Computed values

Task: estimate the DFT (PBEsol) result for ZrMoSi [Pnma] (+2% biaxial strain in the (100) plane, other dimensions held).
Answer: electronic density of states near the Fermi level (within about 0.4 eV) 0.498 states/eV per atom, total energy per atom referenced to zero strain 16.79 meV per atom and mean in-plane stress (negative in compression) 7.911 GPa

Q: What does DFT (PBEsol) give for WTeO₆ [P4/mmm, No. 123]?
A: The electronic density of states near the Fermi level (within about 0.4 eV) is 0.228 states/eV per atom.